formula & system & method & net p-electron spin within the atom's projector augmented-wave sphere [electrons] \\
\hline
m-hafnium(IV) oxide & pair made of N at an interstitial site and substitutional Zr on the Hf site, charge +2, spin 1/2, about C1 symmetry, nucleus: N with 2 O at 1.35 to 1.36 Å, 1 Zr at 2.40 Å and 3 Hf at 2.59 to 2.93 Å, part of the defect and with the most spin & HSE06 & 0.503 \\